Formula & System & Method & Remark & Result \\
\hline
hydroxylated α-cristobalite SiO$_2$(101) (single silanols, 4.9 OH/nm²) & N atom (in C16H36MgN4; bonded to H and 2 C; donating an H bond to O; one of 2 alike) of reacted bis(N,N'-diisopropylacetamidinato)magnesium (turned into C16H36MgN4 (with H2 from the slab, on O)), surface concentration Γ = 0.61 nm⁻² & HSE06 ΔSCF on r²SCAN+rVV10 geometries & its lab check passed, but had no case like this; other products may be lower & BE(N 1s) relative to E$_{vac}$ of the surface prior to adsorption (single-line experimental calibration) 404.98 eV \\
clean (0001) surface of β-Si$_3$N$_4$ & surface N atom (bonded to 2 Si, and to Hf of the adsorbate; 0.3 Å below the adsorbate-free surface's top heavy atom) beside the adsorbed product of the step Hf(NEtMe)4 → Hf(NEtMe)3* + NEtMe*, surface concentration Γ = 0.67 nm⁻² & HSE06 ΔSCF on r²SCAN+rVV10 geometries & its lab check passed, but had no case like this; the surface is metastable, as it has a lower form; the product may have lower forms & BE(N 1s) relative to E$_{vac}$ of the surface prior to adsorption (single-line experimental calibration) 403.01 eV; N 1s CLS relative to the substrate component 0.35 eV \\